Calculated properties

- Sc2Pt2Ga3Sn (Cm): DFT (r2SCAN) free-carrier plasma frequency 3.63 eV, √⟨v_F²⟩ 5.90 ×10⁵ m/s, ρλ 23.8 ×10⁻¹⁶ Ω m², smallest intraband plasma frequency 2.79 eV, maximum plasma frequency 4.30 eV, resistivity–mean free path product along the best axis 17.4 ×10⁻¹⁶ Ω m²
- intermetallic Mg2Co2In (Immm, orthorhombic): DFT (r2SCAN) free-carrier plasma frequency 3.56 eV, √⟨v_F²⟩ 5.25 ×10⁵ m/s, ρλ 22.6 ×10⁻¹⁶ Ω m², smallest intraband plasma frequency 1.20 eV, maximum plasma frequency 5.36 eV, resistivity–mean free path product along the best axis 10.5 ×10⁻¹⁶ Ω m²
- Ti3SbN (C2/m, monoclinic): DFT (r2SCAN) free-carrier plasma frequency 2.36 eV, √⟨v_F²⟩ 2.42 ×10⁵ m/s, ρλ 23.0 ×10⁻¹⁶ Ω m², smallest intraband plasma frequency 2.18 eV, maximum plasma frequency 2.45 eV, resistivity–mean free path product along the best axis 21.6 ×10⁻¹⁶ Ω m²
- scandium vanadium arsenide ScVAs (Pnma, orthorhombic): DFT (r2SCAN) free-carrier plasma frequency 2.48 eV, √⟨v_F²⟩ 2.72 ×10⁵ m/s, ρλ 22.5 ×10⁻¹⁶ Ω m², smallest intraband plasma frequency 1.80 eV, maximum plasma frequency 3.15 eV, resistivity–mean free path product along the best axis 13.3 ×10⁻¹⁶ Ω m²
- intermetallic SrIn3Ga (I4mm, tetragonal): DFT (r2SCAN) free-carrier plasma frequency 4.21 eV, √⟨v_F²⟩ 9.40 ×10⁵ m/s, ρλ 27.9 ×10⁻¹⁶ Ω m², smallest intraband plasma frequency 2.79 eV, maximum plasma frequency 4.77 eV, resistivity–mean free path product along the best axis 22.4 ×10⁻¹⁶ Ω m²
- La2Pd4Sn3Sb (P-4m2): DFT (r2SCAN) free-carrier plasma frequency 4.29 eV, √⟨v_F²⟩ 5.43 ×10⁵ m/s, ρλ 15.1 ×10⁻¹⁶ Ω m², smallest intraband plasma frequency 3.13 eV, maximum plasma frequency 4.77 eV, resistivity–mean free path product along the best axis 12.4 ×10⁻¹⁶ Ω m²
- scandium iron phosphide ScFe4P2 (P42/mnm, tetragonal): DFT (r2SCAN) free-carrier plasma frequency 2.97 eV, √⟨v_F²⟩ 2.60 ×10⁵ m/s, ρλ 16.7 ×10⁻¹⁶ Ω m², smallest intraband plasma frequency 2.61 eV, maximum plasma frequency 3.58 eV, resistivity–mean free path product along the best axis 13.1 ×10⁻¹⁶ Ω m²
- CaLaIr2Al (Imm2): DFT (r2SCAN) free-carrier plasma frequency 3.65 eV, √⟨v_F²⟩ 4.45 ×10⁵ m/s, ρλ 17.9 ×10⁻¹⁶ Ω m², smallest intraband plasma frequency 2.49 eV, maximum plasma frequency 5.06 eV, resistivity–mean free path product along the best axis 10.1 ×10⁻¹⁶ Ω m²
- intermetallic La2MgAg (P4/mmm, tetragonal): DFT (r2SCAN) free-carrier plasma frequency 3.56 eV, √⟨v_F²⟩ 4.24 ×10⁵ m/s, ρλ 19.8 ×10⁻¹⁶ Ω m², smallest intraband plasma frequency 3.53 eV, maximum plasma frequency 3.62 eV, resistivity–mean free path product along the best axis 18.4 ×10⁻¹⁶ Ω m²
- intermetallic SrMgPt2Sn (I-4m2, tetragonal): DFT (r2SCAN) free-carrier plasma frequency 5.14 eV, √⟨v_F²⟩ 7.21 ×10⁵ m/s, ρλ 13.8 ×10⁻¹⁶ Ω m², smallest intraband plasma frequency 4.67 eV, maximum plasma frequency 5.36 eV, resistivity–mean free path product along the best axis 12.3 ×10⁻¹⁶ Ω m²
- indium zirconium sulfide InZr5S8 (Cm, monoclinic): DFT (r2SCAN) free-carrier plasma frequency 1.74 eV, √⟨v_F²⟩ 2.18 ×10⁵ m/s, ρλ 38.8 ×10⁻¹⁶ Ω m², smallest intraband plasma frequency 0.98 eV, maximum plasma frequency 2.51 eV, resistivity–mean free path product along the best axis 20.3 ×10⁻¹⁶ Ω m²
- intermetallic CaAu2Bi2 (P21/m, monoclinic): r²SCAN+rVV10 free-carrier plasma frequency 2.90 eV, √⟨v_F²⟩ 6.61 ×10⁵ m/s, ρλ 41.5 ×10⁻¹⁶ Ω m², smallest intraband plasma frequency 1.73 eV, maximum plasma frequency 3.62 eV, resistivity–mean free path product along the best axis 27.5 ×10⁻¹⁶ Ω m²
- MnRuIrGe (F-43m): DFT (r2SCAN) free-carrier plasma frequency 3.11 eV, √⟨v_F²⟩ 3.87 ×10⁵ m/s, ρλ 20.8 ×10⁻¹⁶ Ω m²
- intermetallic La2Mg3In4 (Cmce, orthorhombic): DFT (r2SCAN) free-carrier plasma frequency 2.83 eV, √⟨v_F²⟩ 4.03 ×10⁵ m/s, ρλ 26.7 ×10⁻¹⁶ Ω m², smallest intraband plasma frequency 2.47 eV, maximum plasma frequency 3.08 eV, resistivity–mean free path product along the best axis 22.5 ×10⁻¹⁶ Ω m²
- strontium carbide SrC8 (P6/mmm, hexagonal): DFT (r2SCAN) free-carrier plasma frequency 5.14 eV, √⟨v_F²⟩ 7.32 ×10⁵ m/s, ρλ 14.9 ×10⁻¹⁶ Ω m², smallest intraband plasma frequency 1.67 eV, maximum plasma frequency 6.19 eV, resistivity–mean free path product along the best axis 10.6 ×10⁻¹⁶ Ω m²
- Sr4P (Pm-3m): r²SCAN+rVV10 free-carrier plasma frequency 1.53 eV, √⟨v_F²⟩ 2.60 ×10⁵ m/s, ρλ 61.1 ×10⁻¹⁶ Ω m², spin polarisation of the current -48 %
- intermetallic CaGa5 (I4/mmm, tetragonal): DFT (r2SCAN) free-carrier plasma frequency 5.16 eV, √⟨v_F²⟩ 9.46 ×10⁵ m/s, ρλ 18.9 ×10⁻¹⁶ Ω m², smallest intraband plasma frequency 1.46 eV, maximum plasma frequency 6.23 eV, resistivity–mean free path product along the best axis 13.2 ×10⁻¹⁶ Ω m²
- intermetallic SrAgZn (Imm2, orthorhombic): DFT (r2SCAN) free-carrier plasma frequency 4.32 eV, √⟨v_F²⟩ 5.96 ×10⁵ m/s, ρλ 17.2 ×10⁻¹⁶ Ω m², smallest intraband plasma frequency 2.97 eV, maximum plasma frequency 5.42 eV, resistivity–mean free path product along the best axis 11.7 ×10⁻¹⁶ Ω m²
- intermetallic La2Ir3PtAl4 (P-4m2, tetragonal): DFT (r2SCAN) free-carrier plasma frequency 3.87 eV, √⟨v_F²⟩ 4.53 ×10⁵ m/s, ρλ 15.6 ×10⁻¹⁶ Ω m², smallest intraband plasma frequency 3.33 eV, maximum plasma frequency 4.11 eV, resistivity–mean free path product along the best axis 13.7 ×10⁻¹⁶ Ω m²
- germanium arsenide (R3m, rhombohedral): r²SCAN+rVV10 free-carrier plasma frequency 0.50 eV, √⟨v_F²⟩ 3.17 ×10⁵ m/s, ρλ 674 ×10⁻¹⁶ Ω m², smallest intraband plasma frequency 0.40 eV, maximum plasma frequency 0.65 eV, resistivity–mean free path product along the best axis 434 ×10⁻¹⁶ Ω m²
- scandium tin oxide Sc2SnO (Pnma, orthorhombic): DFT (r2SCAN) free-carrier plasma frequency 2.41 eV, √⟨v_F²⟩ 3.12 ×10⁵ m/s, ρλ 32.6 ×10⁻¹⁶ Ω m², smallest intraband plasma frequency 1.37 eV, maximum plasma frequency 3.59 eV, resistivity–mean free path product along the best axis 18.6 ×10⁻¹⁶ Ω m²
- intermetallic Ti2IrPd5 (Pbam, orthorhombic): DFT (r2SCAN) free-carrier plasma frequency 3.18 eV, √⟨v_F²⟩ 3.58 ×10⁵ m/s, ρλ 19.8 ×10⁻¹⁶ Ω m², smallest intraband plasma frequency 2.77 eV, maximum plasma frequency 3.55 eV, resistivity–mean free path product along the best axis 16.1 ×10⁻¹⁶ Ω m²
- intermetallic NbNi3Al2 (P4/mmm, tetragonal): DFT (r2SCAN) free-carrier plasma frequency 6.22 eV, √⟨v_F²⟩ 5.42 ×10⁵ m/s, ρλ 7.26 ×10⁻¹⁶ Ω m², smallest intraband plasma frequency 4.81 eV, maximum plasma frequency 6.81 eV, resistivity–mean free path product along the best axis 6.09 ×10⁻¹⁶ Ω m²
- scandium iron aluminum germanide Sc3FeAl3Ge2 (P-62m, hexagonal): DFT (r2SCAN) free-carrier plasma frequency 0.85 eV, √⟨v_F²⟩ 1.69 ×10⁵ m/s, ρλ 135 ×10⁻¹⁶ Ω m², smallest intraband plasma frequency 0.74 eV, maximum plasma frequency 1.04 eV, resistivity–mean free path product along the best axis 84.6 ×10⁻¹⁶ Ω m²
- intermetallic Zr3NiGa3 (C2/m, monoclinic): DFT (r2SCAN) free-carrier plasma frequency 2.56 eV, √⟨v_F²⟩ 2.73 ×10⁵ m/s, ρλ 22.7 ×10⁻¹⁶ Ω m², smallest intraband plasma frequency 1.94 eV, maximum plasma frequency 2.89 eV, resistivity–mean free path product along the best axis 18.9 ×10⁻¹⁶ Ω m²
- intermetallic Rh3IrPt4 (C2/m, monoclinic): DFT (r2SCAN) free-carrier plasma frequency 7.32 eV, √⟨v_F²⟩ 4.38 ×10⁵ m/s, ρλ 4.43 ×10⁻¹⁶ Ω m², smallest intraband plasma frequency 7.01 eV, maximum plasma frequency 7.50 eV, resistivity–mean free path product along the best axis 4.11 ×10⁻¹⁶ Ω m²
- yttrium tin sulfide Y5SnS4 (I4/m, tetragonal): DFT (r2SCAN) free-carrier plasma frequency 4.38 eV, √⟨v_F²⟩ 6.96 ×10⁵ m/s, ρλ 18.7 ×10⁻¹⁶ Ω m², smallest intraband plasma frequency 4.17 eV, maximum plasma frequency 4.78 eV, resistivity–mean free path product along the best axis 15.5 ×10⁻¹⁶ Ω m²
- intermetallic CaLa3Mg2 (P4/mmm, tetragonal): DFT (r2SCAN) free-carrier plasma frequency 2.18 eV, √⟨v_F²⟩ 3.16 ×10⁵ m/s, ρλ 36.0 ×10⁻¹⁶ Ω m², smallest intraband plasma frequency 0.85 eV, maximum plasma frequency 2.60 eV, resistivity–mean free path product along the best axis 26.0 ×10⁻¹⁶ Ω m²
- intermetallic NiIr4 (I4/m, tetragonal): DFT (r2SCAN) free-carrier plasma frequency 5.53 eV, √⟨v_F²⟩ 3.94 ×10⁵ m/s, ρλ 6.91 ×10⁻¹⁶ Ω m², smallest intraband plasma frequency 5.49 eV, maximum plasma frequency 5.61 eV, resistivity–mean free path product along the best axis 6.80 ×10⁻¹⁶ Ω m²
- Gd2Cu2Cd (P4/mbm): DFT (r2SCAN) free-carrier plasma frequency 3.64 eV, √⟨v_F²⟩ 3.88 ×10⁵ m/s, ρλ 16.1 ×10⁻¹⁶ Ω m², smallest intraband plasma frequency 3.45 eV, maximum plasma frequency 4.00 eV, resistivity–mean free path product along the best axis 11.9 ×10⁻¹⁶ Ω m²
- intermetallic Ba2ZnSn (P21/m, monoclinic): DFT (r2SCAN) free-carrier plasma frequency 0.76 eV, √⟨v_F²⟩ 2.31 ×10⁵ m/s, ρλ 217 ×10⁻¹⁶ Ω m², smallest intraband plasma frequency 0.56 eV, maximum plasma frequency 1.02 eV, resistivity–mean free path product along the best axis 130 ×10⁻¹⁶ Ω m²
- La3RhGa2 (Pnma): DFT (r2SCAN) free-carrier plasma frequency 1.80 eV, √⟨v_F²⟩ 2.15 ×10⁵ m/s, ρλ 35.3 ×10⁻¹⁶ Ω m², smallest intraband plasma frequency 1.22 eV, maximum plasma frequency 2.39 eV, resistivity–mean free path product along the best axis 20.8 ×10⁻¹⁶ Ω m²